{"formula": "WC", "sg": "P6̄m2", "case": "vacancy-mediated gold diffusion, substitutional on the C site, paired with V_C", "xc": "DFT (r2SCAN)", "net atomic charge of Au from Bader analysis, lowest-energy state [e]": -0.73, "magnetic moment of Au in the lowest-energy state [Bohr magnetons]": 0, "ground-state relaxation volume [Å³]": 14.4, "shortest Au-W distance in the lowest-energy state [Å]": 2.41, "shortest Au-C distance in the lowest-energy state [Å]": 2.49}